Simulation summary

trigonal LiTi3S6 (P-3m1), neutral Ti antisite on the Li site, supercell size: 40 atoms, reference: pure elements by LDA (remark: doubtful: it includes the strain energy of another functional's geometry) => formation enthalpy 0.10 eV
alpha-trigermanium tetranitride, neutral interstitial H, in the nitrogen-rich limit, using a cell of 28 atoms by optB88-vdW (remark: doubtful: it includes the strain energy of another functional's geometry) => formation enthalpy 1.59 eV
monoclinic Ge2SiN4 (Pm), neutral vacant Ge site (site 1 of 4), supercell size: 42 atoms, reference: pure elements by PBEsol (remark: doubtful: it includes the strain energy of another functional's geometry) => formation enthalpy 9.44 eV
cubic caesium hexafluoroaluminate, neutral vacant Cs site (6-fold site), supercell size: 40 atoms, reference: pure elements by r²SCAN+D4 (remark: doubtful: the cells may differ in a second way, such as a distortion that only some of them made, so their differences needn't come from the stated change) => formation enthalpy 6.14 eV
trigonal InGaN2 (P3m1), neutral interstitial O, supercell size: 36 atoms, reference: pure elements by PBEsol => formation enthalpy 0.39 eV
orthorhombic Ge7Si (Cmm2), neutral vacant Ge site (site 4 of 5), in the germanium-rich limit, using a cell of 32 atoms by optB88-vdW (remark: doubtful: it includes the strain energy of another functional's geometry) => formation enthalpy 1.52 eV
trigonal TaMoN2 (P-3m1), neutral Ta antisite on the Mo site, supercell size: 36 atoms, reference: pure elements by PBE => formation enthalpy -1.22 eV
rhombohedral MgGeSSe (R3m), neutral vacant Se site, supercell size: 28 atoms, reference: pure elements by PBE => formation enthalpy 2.14 eV
Ti2CN (R-3m), neutral N-on-C antisite, 28-atom cell, from the pure elements by r²SCAN (remark: doubtful: it includes the strain energy of another functional's geometry) => formation enthalpy -1.80 eV
hexagonal SnGe3 (P63mc), neutral vacant Ge site (next to 1 Ge and 3 Sn), in the germanium-rich limit, using a cell of 32 atoms by PET-OMAD-S (machine-learned potential) => formation enthalpy 1.28 eV
InAlN2 (Cm), neutral In interstitial, 36-atom cell, from the pure elements by PBE+D3 (remark: doubtful: it includes the strain energy of another functional's geometry) => formation enthalpy 7.45 eV
orthorhombic potassium metastannate (K2SnO3) (Pnma), neutral vacant Sn site, supercell size: 24 atoms, reference: pure elements by r²SCAN (remark: doubtful: it includes the strain energy of another functional's geometry) => formation enthalpy 8.39 eV
monoclinic AlB5N6 (Cm), neutral vacant N site (site 6 of 6), supercell size: 36 atoms, reference: pure elements by PET-OMat-S (machine-learned potential) (remark: doubtful: it includes the strain energy of another functional's geometry) => formation enthalpy 5.80 eV
rhombohedral GaAlO3 (R3), neutral vacant Ga site (6-fold site), supercell size: 40 atoms, reference: pure elements by r²SCAN (remark: doubtful: it includes the strain energy of another functional's geometry) => formation enthalpy 10.26 eV
trigonal GeSi3C3Sn (P3m1), neutral vacant C site (next to 3 Si and 1 Sn), supercell size: 32 atoms, reference: pure elements by r²SCAN (remark: doubtful: it includes the strain energy of another functional's geometry) => formation enthalpy 1.66 eV
trigonal MgZn5O6 (P3m1), neutral vacant O site (site 4 of 6), supercell size: 36 atoms, reference: pure elements by PBE => formation enthalpy 3.70 eV
cubic RuGe (Pm-3m), neutral Ge antisite on the Ru site, in the ruthenium-rich limit, using a cell of 32 atoms by r²SCAN (remark: doubtful) => formation enthalpy 4.12 eV
InGaTe2, neutral vacant In site in a sheet, supercell size: 36 atoms, reference: pure elements by PBE (remark: doubtful: it includes the strain energy of another functional's geometry) => formation enthalpy 2.38 eV
ZrSnS4 (Pc), neutral S-on-Sn antisite, 24-atom cell, from the pure elements by r²SCAN => formation enthalpy 2.54 eV
Cu2InAlO4 (P-3m1), neutral O vacancy (next to 3 Al and 1 Cu), 32-atom cell, from the pure elements by MACE-MPA-0+D3(BJ) (machine-learned potential) => formation enthalpy 5.59 eV
orthorhombic Ge2SSe (Pmn21), neutral S antisite on the Se site, supercell size: 32 atoms, reference: pure elements by LDA (remark: doubtful: it includes the strain energy of another functional's geometry) => formation enthalpy -0.23 eV
orthorhombic LaAgHf2O6 (Pmn21), neutral O self-interstitial, supercell size: 40 atoms, reference: pure elements by SevenNet-l3i5+D3(BJ) (machine-learned potential) => formation enthalpy 1.16 eV
Ga5P2AsSb2 (Cm), neutral Ga-on-Sb antisite (site 2 of 2), 30-atom cell, from the pure elements by PBE+D3 (remark: doubtful: it includes the strain energy of another functional's geometry) => formation enthalpy 1.09 eV
monoclinic La7RuPdTe2 (Cm), neutral vacant La site (site 7 of 7), supercell size: 33 atoms, reference: pure elements by LDA => formation enthalpy 2.05 eV
orthorhombic W2MoSi6 (Fmmm), neutral vacant Si site (next to 1 Mo, 5 Si and 4 W), supercell size: 27 atoms, reference: pure elements by PBEsol => formation enthalpy 3.08 eV
HfZrSe4, neutral vacant Hf site in a sheet, supercell size: 36 atoms, reference: pure elements by SevenNet-l3i5 (machine-learned potential) => formation enthalpy 6.70 eV
orthorhombic SnSiO4 (C2221), neutral vacant O site (site 2 of 2), supercell size: 24 atoms, reference: pure elements by PBEsol => formation enthalpy 3.45 eV
rhombohedral Hf2Zr2CN3 (R-3m), neutral vacant C site, supercell size: 32 atoms, reference: pure elements by optB88-vdW (remark: doubtful: it includes the strain energy of another functional's geometry) => formation enthalpy 2.58 eV
HfPtSe2Te2 (P3m1), neutral Pt vacancy, 24-atom cell, from the pure elements by r²SCAN+D3(BJ) => formation enthalpy 3.49 eV
MoReS2Te2 (Imm2), neutral S-on-Mo antisite, 24-atom cell, from the pure elements by r²SCAN => formation enthalpy 3.41 eV
trigonal ScInAlN3 (P3m1), neutral vacant Sc site, supercell size: 24 atoms, reference: pure elements by PET-OMat-S (machine-learned potential) => formation enthalpy 8.27 eV
rhombohedral Ba2LaTaO6 (R-3), neutral vacant Ba site, supercell size: 30 atoms, reference: pure elements by SevenNet-l3i5 (machine-learned potential) => formation enthalpy 7.42 eV